Simulation summary

r2SCAN run on K2PdF3Br (Amm2, no. 38) finished: calculated bandgap = 1.3 eV
r²SCAN+SOC run on ordered Hg0.75Zn0.25Te (Pm, no. 6) (remark: doubtful: it includes the strain energy of another functional's geometry) finished: formation enthalpy = -0.3 eV/atom